Calculated properties

formula, symmetry, system, method, result
zinc blende Si0.5Ge0.5, "F-43m, no. 216", "+3.6% uniaxial strain along [001], other dimensions held", DFT-LDA, total energy per atom referenced to zero strain 11.78 meV per atom; axial stress under uniaxial loading (tensile positive) 4.977 GPa
copper zinc tin sulphide, "I-4, no. 82", "+3.6% biaxial strain in the (001) plane, other dimensions held", r²SCAN+SOC, total energy per atom referenced to zero strain 24.35 meV per atom; half-trace of the in-plane stress tensor (compression negative) 5.038 GPa
ordered InAs0.4Sb0.6, "Imm2, no. 44", "-4.5% biaxial strain in the (001) plane, other dimensions held", GGA-PBEsol, total energy per atom referenced to zero strain 47.27 meV per atom; half-trace of the in-plane stress tensor (compression negative) -5.840 GPa
ordered Sn0.5Ge0.5S0.25Te0.75, "R3m, no. 160", +3% biaxial strain in the (0001) plane, DFT-LDA, total energy per atom referenced to zero strain 12.98 meV per atom; half-trace of the in-plane stress tensor (compression negative) 2.548 GPa
In4As3Sb, R3m, "-1.5% biaxial strain in the (0001) plane, other dimensions held", r²SCAN+SOC, total energy per atom referenced to zero strain 5.637 meV per atom; half-trace of the in-plane stress tensor (compression negative) -2.067 GPa
MgHgSn2As3P, P1, +1.5% biaxial strain in the (001) plane, DFT-LDA, total energy per atom referenced to zero strain 2.599 meV per atom; half-trace of the in-plane stress tensor (compression negative) 1.048 GPa
Al2In2NP3, "Pmm2, no. 25", +3% uniaxial strain along [010], GGA-PBEsol, total energy per atom referenced to zero strain 6.486 meV per atom; axial stress under uniaxial loading (tensile positive) 3.494 GPa
ditin trioxide, "C2/m, no. 12", +2% biaxial strain in the (001) plane, MACE-MPA-0+D3(BJ) (machine-learned potential), total energy per atom referenced to zero strain 3.471 meV per atom; half-trace of the in-plane stress tensor (compression negative) 1.742 GPa
MgCdSSe, P3m1, +2% biaxial strain in the (0001) plane, DFT-LDA, total energy per atom referenced to zero strain 5.596 meV per atom; half-trace of the in-plane stress tensor (compression negative) 1.693 GPa
ordered Hf0.5Ti0.5Se2, "P2/m, no. 10", +1% biaxial strain in the (100) plane, r²SCAN+D3(BJ), total energy per atom referenced to zero strain 2.027 meV per atom; half-trace of the in-plane stress tensor (compression negative) 1.398 GPa
BiNiLa, "F-43m, no. 216", +2.4% shear strain between [001] and [110], AM05, total energy per atom referenced to zero strain 1.259 meV per atom; τ_shear 0.689 GPa
ordered ZnS0.5Te0.5, "P3m1, no. 156", +3% uniaxial strain along [0001], DFT-LDA, total energy per atom referenced to zero strain 6.696 meV per atom; axial stress under uniaxial loading (tensile positive) 3.097 GPa
ordered InP0.75Sb0.25, "Amm2, no. 38", +1.5% biaxial strain in the (100) plane, GGA-PBEsol, total energy per atom referenced to zero strain 4.356 meV per atom; half-trace of the in-plane stress tensor (compression negative) 1.669 GPa
PdTa2, "P4/nmm, no. 129", +2.25% shear strain between [001] and [100], PET-OMAD-S (machine-learned potential), total energy per atom referenced to zero strain 2.162 meV per atom; τ_shear 1.828 GPa
barium hexafluorostannate, "R-3m, no. 166", +1% uniaxial strain along [11-20], r²SCAN+SOC, total energy per atom referenced to zero strain 0.340 meV per atom; axial stress under uniaxial loading (tensile positive) 0.727 GPa
lead diselenide, "Pa-3, no. 205", +1.2% biaxial strain in the (111) plane, SevenNet-0 (machine-learned potential), total energy per atom referenced to zero strain 0.539 meV per atom; half-trace of the in-plane stress tensor (compression negative) 0.219 GPa
Hg2Cd2Mg2TeS5, "C2, no. 5", -3% uniaxial strain along [010], r²SCAN, total energy per atom referenced to zero strain 1.629 meV per atom; axial stress under uniaxial loading (tensile positive) -0.628 GPa
t-hafnium(IV) oxide, -, "-3.6% biaxial strain in the (001) plane, other dimensions held", PET-OMAD-S (machine-learned potential), total energy per atom referenced to zero strain 58.54 meV per atom; half-trace of the in-plane stress tensor (compression negative) -26.19 GPa
Ru3WSi4, "R3, no. 146", +2.25% shear strain between [11-20] and [1-100], PET-MAD-S 1.6 (machine-learned potential), total energy per atom referenced to zero strain 2.131 meV per atom; τ_shear 2.212 GPa
AgInGa4S4Se4, P-42m, +2.25% shear strain between [110] and [001], PET-OMAD-S (machine-learned potential), total energy per atom referenced to zero strain 0.742 meV per atom; τ_shear 0.460 GPa
low cristobalite (silicon(IV) oxide), -, +2% uniaxial strain along [001], non-SCC DFTB (tight binding), total energy per atom referenced to zero strain 0.637 meV per atom; axial stress under uniaxial loading (tensile positive) 0.779 GPa
ScInN2, P-4m2, "+1.5% uniaxial strain along [001], other dimensions held", GGA-PBEsol, total energy per atom referenced to zero strain 1.491 meV per atom; axial stress under uniaxial loading (tensile positive) 2.474 GPa
tin(IV) oxide, "Pbca, no. 61", +1% biaxial strain in the (001) plane, SevenNet-l3i5 (machine-learned potential), total energy per atom referenced to zero strain 2.184 meV per atom; half-trace of the in-plane stress tensor (compression negative) 2.733 GPa
wurtzite boron monophosphide, -, +1.5% biaxial strain in the (10-10) plane, GFN1-xTB (tight binding), total energy per atom referenced to zero strain 6.711 meV per atom; half-trace of the in-plane stress tensor (compression negative) 5.829 GPa